compound, symmetry, case, functional, calculated smallest direct gap [eV]
GeSi5, "P3m1, #156", -, SCAN+rVV10, 1.814
Al3GaO4, "P1, #1", under uniaxial strain of -1.2% in the [001] direction, SCAN+rVV10, 3.023